DFT results

With r2SCAN, we obtain for S at the Σ17 (410)[001] symmetric tilt grain boundary in fcc Cu (1.26 solutes per nm² of boundary) (remark: this method missed its lab check) a strongest-binding-site segregation energy, relative to the most stable site in bulk Cu (negative if bound) of -1.04 eV.